{"compound": "MoTaC2", "space_group": "No. 187", "system": "(11-20)-oriented surface, film thickness 4.4 Å", "method": "MACE-MPA-0 (machine-learned potential)", "surface energy [J m-2]": 2.92}